First-principles data

Formula  Symmetry  System  Functional  Remark  Result
CrAu5  Cmmm  -2.25% biaxial strain in the (001) plane  HSE06 hybrid DFT  -  computed bandgap 0.00 eV
A15 V3Ga  Pm-3n  [110]–[001] shear strain: +3.6%  HSE06 hybrid DFT  doubtful: the cell isn't fully relaxed  average DOS within approximately ±0.2 eV of the Fermi level 1.094 states/eV per atom; energy relative to the unstrained structure -2.702 meV atom⁻¹; shearing stress (τ) -1.795 GPa
ordered Ba0.8Ca0.2Te  I4/mmm  -  vdW-DF2  -  computed lowest direct band-gap energy E_dir 1.668 eV
Ti4RuAlC2  P-6m2  -  DFT-LDA  -  E_f -0.67 eV/atom
AgInC4N4  P-43m  at 3 GPa  DFT (PBEsol)  -  volume 23.6 Å³/atom
LaY2F3At6  Cm  -  r2SCAN+D3(BJ)  -  cell parameter a 7.253 Å; b-axis length 12.56 Å; length of lattice vector c 8.479 Å; theoretical density 7.325 g/cm3; average nearest-neighbor distance ⟨dNN⟩ 2.810 Å; interaxial angle β in the conventional cell 106.6 degrees
NiAlP  F-43m  -  BLYP  -  wavenumber of the lowest-lying optical phonon at the Brillouin zone centre (negative if imaginary) 212.5 cm⁻¹
InAl2GaAsBi3  Pm  at 2 GPa  PET-MAD-S 1.6 (machine-learned potential)  -  volume 29.9 Å³/atom